DFT results

We ran r2SCAN on P in Cu and found that its slope of SFE versus solute concentration is -7.39 mJ/m² per at.%, its SFE of the pure metal is 51.1 mJ/m² and its volume misfit of the solute atom is 1.30 Å³.